Calculated properties

Crystal, Space group, System, Method, Lowest optical phonon at the zone centre (negative if imaginary) [cm⁻¹]
Zn4Cd3Se7, R3m, "+2% biaxial strain in the (0001) plane, other dimensions held", HSE, 23.55